Calculated properties

HISS predicts that Cl1 I1 Te1 Zr1 (R3m) has a computed energy band gap of 1.52 eV. vdW-DF2 predicts that Ag2 Nb1 (Immm) has a volume per atom of 19.2 A^3/atom. SevenNet-0 (machine-learned potential) gives Hf2 O8 Ti1 Zr1 (I$\bar{4}$2m) a volume per atom of 11.2 A^3/atom. Experiment gives SiO2 (phase not stated) a band gap of 9.0 eV (300 K). HSE06 predicts that β-cristobalite silicon(IV) oxide (I$\bar{4}$2d) has a computed energy band gap of 7.59 eV. r2SCAN predicts that Cl1 Cu1 La1 O7 Sb2 (P4/mmm) (at 12 GPa) (remark: doubtful: the average over energy may be far from the value at the Fermi level itself, and can even change the other way) has a density of electronic states g(E) within roughly 0.4 eV on either side of the Fermi level of 0.071 states/eV per atom. r²SCAN+D3(BJ) gives C1 F1 N1 (P4/nmm) a formation energy from the elements of -0.10 eV/atom. Stillinger-Weber (force field) predicts that Cd1 Hg2 S1 Te2 (I$\bar{4}$m2) (remark: without LO-TO splitting) has a highest-frequency Γ mode without LO–TO splitting of 325 cm⁻¹. r2SCAN gives Co2 Si4 V1 W2 (P3m1) a ρ$_{calc}$ of 8.310 g/cm³, an avg. NN distance r$_{NN}$ of 2.358 Å, a unit-cell parameter a of 3.954 Å, a unit-cell parameter c of 9.574 Å and an average V-site bond length (8 nearest neighbors) of 2.443 Å. HSE06 predicts that Ag3 Co3 Sn2 (P$\bar{4}$m2) has a computed energy band gap of 0.00 eV. PBEsol predicts that TaPt (Pm-3m) has a volume per atom of 16.6 A^3/atom. rVV10 predicts that antimony(V) chloride (SbCl$_{5}$) (P2$_{1}$/c) (at 3 GPa) has an effective mass of electrons of 0.60 m0. PBEsol gives Ge1 N1 Ti2 (P6$_{3}$/mmc) a formation energy from the elements of -1.37 eV/atom.